DFT results

We ran vdW-DF-cx on a (010) slab of orthorhombic TiPt2 intermetallic (Immm) (11.3 Å film) and found that its work function is 4.7 eV.

We ran optB88-vdW on a (001) slab of orthorhombic Ag2ClF2 (Fddd) (9.5 Å film) and found that its work function is 6.9 eV.

We ran DFT (LDA) on a (001) slab of tetragonal Ca4In2O (calcium indium oxide) (I41/amd) (13.7 Å film) and found that its work function is 3.4 eV.

When a (0001) slab of rhombohedral Ni6Zn8Ga intermetallic (R-3) (9.7 Å film) is calculated with HSE12s, the work function is 4.0 eV.

When a (110) film of Ba3Ag5 (about 9 Å thick, with Ca for the outermost Ba) is calculated with AM05, the work function is 2.2 eV.

When a (100) slab of tetragonal YTi2Rh2 intermetallic (I4/mmm) (8.4 Å film) is calculated with DFT-HSE06, the work function is 3.5 eV.

We ran HSEsol+SOC on a (100) slab of tetragonal La2Rh2Au intermetallic (P4/mbm) (11.1 Å film) and found that its work function is 2.8 eV.

We ran DFT-r2SCAN on a (010) slab of triclinic Pd5Au4Ag2 intermetallic (P-1) (4.8 Å film) and found that its work function is 5.1 eV.

When a (10-10) slab of hexagonal V2ZnN (vanadium zinc nitride) (P63/mmc) (7.4 Å film) is calculated with DFT-HSE06, the work function is 4.1 eV.

We ran DFT (LDA) on a (100) slab of orthorhombic NiSi (nickel silicide) (Pmmn) (7.4 Å film) and found that its work function is 4.9 eV. In the lab, NiSi (Pnma) shows a work function of 4.84 eV (approximate value).

We ran SG4 on a (11-20) film of W2Al (about 13 Å thick ({110} on the underlying cubic axes), with Ge for the outermost Al) and found that its work function is 4.6 eV.

We ran DFT-r2SCAN on a (11-20) slab of rhombohedral Sc2GeTe (R3m) (9.9 Å film) and found that its work function is 4.0 eV.

We ran DFT (LDA) on a (110) slab of orthorhombic CsVSe3 (cesium vanadium selenide) (C2221) (6.5 Å film) and found that its work function is 3.8 eV.

When the (110) surface of Rh5Cu (C2/m) (13.6 Å film) is calculated with AM05, the work function is 4.4 eV.

When a (101) slab of tetragonal Sc4ZrRu5 intermetallic (P4/mmm) (12.5 Å film) is calculated with r2SCAN+rVV10, the work function is 3.6 eV.

When a (0001) slab of hexagonal Cu3Ge (copper germanide) (P63/mmc) (12.5 Å film) is calculated with DFT-r2SCAN, the work function is 4.7 eV. In experiments on Cu3Ge (ε1, orthorhombic, Pmmn), the work function is 4.47 eV (film, epitaxial on c-plane sapphire, average, calibrated against HOPG, KPFM).

We ran v2-sregTM on a (11-20) slab of hexagonal CaPtP (calcium platinum phosphide) (P-6m2) (10.0 Å film) and found that its work function is 4.1 eV.

When a (010) slab of orthorhombic HfSb2 (hafnium antimonide) (Pnnm) (11.2 Å film) is calculated with DFT-r2SCAN, the work function is 4.9 eV.

When a (001) slab of cubic ZrBi intermetallic (P213) (8.6 Å film) is calculated with DFT-PBEsol, the work function is 3.9 eV.

We ran DFT (LDA) on a (110)-oriented film of CV2 (about 7 Å thick) and found that its work function is 2.9 eV.

We ran DFT-PBEsol on a (100) slab of orthorhombic V2MoB4 (vanadium molybdenum boride) (Immm) (4.5 Å film) and found that its work function is 4.7 eV.

We ran DFT-r2SCAN on the (101) surface of bct Sn (I4/mmm) (15.4 Å film) and found that its work function is 4.1 eV. In the lab, Sn (phase not stated) shows a work function of 4.4 eV (value at 0 K).

When a (110) slab of cubic HfFePtAl intermetallic (F-43m) (10.9 Å film) is calculated with DFT-r2SCAN, the work function is 4.5 eV.

We ran HSE03 on a (11-20) slab of hexagonal HfCu2 intermetallic (P6/mmm) (8.4 Å film) and found that its work function is 4.1 eV.